First-principles data

amorphous SiO2 with 4.1 OH/nm², tricarbonyl(trimethylenemethane)ruthenium adsorbed on a full inhibitor layer of 1,3-dimethylimidazol-2-ylidene (bound by IMe + H* → C5H9N2*; 0.7 per nm²), cell footprint 1.45 nm²
functional: transition-state theory on HSE06-D3(BJ)//r2SCAN+rVV10
remark: not checked against measurements; one patch of a glass that a learned potential made; the slab has a lower form; with estimated vibrations
Arrhenius E_des for intact molecular desorption at 250 °C: 0.62 eV
log10 of the molecular desorption rate constant in s⁻¹ at 150 °C: 10.2
log10 of the molecular desorption rate constant in s⁻¹ at 250 °C: 11.6
log10 of the molecular desorption rate constant in s⁻¹ at 350 °C: 12.5

bare Ru(0001) slab, HfI4 adsorbed on a full inhibitor layer of pyridine (bound by pyridine → pyridine*; 2.5 per nm²), less one molecule per cell,, cell footprint 1.57 nm²
functional: transition-state theory on optB88-vdW//r2SCAN+rVV10
remark: not checked against measurements; the inhibitors move aside, over an unknown barrier; with estimated vibrations
Arrhenius E_des for intact molecular desorption at 250 °C: 3.56 eV
log10 of the molecular desorption rate constant in s⁻¹ at 150 °C: -23.9
log10 of the molecular desorption rate constant in s⁻¹ at 250 °C: -15.8
log10 of the molecular desorption rate constant in s⁻¹ at 350 °C: -10.3

bare W(110) slab, bis(diethylamino)silane adsorbed on a full inhibitor layer of (dimethylamino)trimethylsilane (bound by SiMe3(NMe2) → SiC5H14N* + ½ H2; 2.0 per nm²), less one molecule per cell,, cell footprint 1.48 nm²
functional: transition-state theory on r2SCAN+rVV10
remark: not checked against measurements; with estimated vibrations
Arrhenius E_des for intact molecular desorption at 250 °C: 3.69 eV
log10 of the frequency factor for molecular desorption in s⁻¹ at 250 °C: 20.5
log10 of the molecular desorption rate constant in s⁻¹ at 150 °C: -23.5
log10 of the molecular desorption rate constant in s⁻¹ at 250 °C: -15.0
log10 of the molecular desorption rate constant in s⁻¹ at 350 °C: -9.4

amorphous Al2O3 with 7.2 OH per nm², HfCl4 adsorbed on a full inhibitor layer of butylphosphonic acid (bound by BuPO3H2 + OH* → PC4H10O3* + H2O; 5.4 per nm²), less one molecule per cell,, 1.11 nm² cell
functional: transition-state theory on optB88-vdW//r2SCAN+rVV10
remark: not checked against measurements; it binds more strongly between the inhibitors; one patch of a glass that a learned potential made; rates may be too high at low temperature; the reference layer relaxed to a lower form; the slab has a lower form; with estimated vibrations
Arrhenius E_des for intact molecular desorption at 250 °C: 0.93 eV
log10 of the molecular desorption rate constant in s⁻¹ at 150 °C: 6.5
log10 of the molecular desorption rate constant in s⁻¹ at 250 °C: 8.6
log10 of the molecular desorption rate constant in s⁻¹ at 350 °C: 10.0

amorphous HfO2 with 6.7 OH/nm², HfCl4 adsorbed on a full inhibitor layer of ethanol (bound by EtOH + OH* → C2H5O* + H2O; 5.9 per nm²), cell footprint 1.19 nm²
functional: transition-state theory on optB88-vdW//r2SCAN+rVV10
remark: not checked against measurements; one patch of a glass that a learned potential made; with estimated vibrations
Arrhenius E_des for intact molecular desorption at 250 °C: 0.62 eV
log10 of the molecular desorption rate constant in s⁻¹ at 150 °C: 9.1
log10 of the molecular desorption rate constant in s⁻¹ at 250 °C: 10.5
log10 of the molecular desorption rate constant in s⁻¹ at 350 °C: 11.5

amorphous Si3N4 with 4.3 NH2 and 4.3 NH per nm², RuO4 adsorbed on a full inhibitor layer of acetic acid (bound by AcOH + NH2* → C2H3O2* + NH3; 4.3 per nm²), 1.16 nm² cell
functional: transition-state theory on optB88-vdW//r2SCAN+rVV10
remark: not checked against measurements; one patch of a glass that a learned potential made; the slab has a lower form; with estimated vibrations
Arrhenius E_des for intact molecular desorption at 250 °C: 0.61 eV
log10 of the molecular desorption rate constant in s⁻¹ at 150 °C: 8.1
log10 of the molecular desorption rate constant in s⁻¹ at 250 °C: 9.5
log10 of the molecular desorption rate constant in s⁻¹ at 350 °C: 10.5

TiN(111), with a full layer of O in the places of the next N, and H on one O in three, MoO2Cl2 adsorbed, 0.93 nm² cell
functional: transition-state theory on rev-vdW-DF2//r2SCAN+rVV10
remark: not checked against measurements; crowded by its periodic images; the adsorbed molecule is an ion
Arrhenius E_des for intact molecular desorption at 250 °C: 0.98 eV
log10 of the molecular desorption rate constant in s⁻¹ at 150 °C: 5.8
log10 of the molecular desorption rate constant in s⁻¹ at 250 °C: 8.1
log10 of the molecular desorption rate constant in s⁻¹ at 350 °C: 9.6
log10 of the molecular desorption rate constant in s⁻¹ at 450 °C: 10.6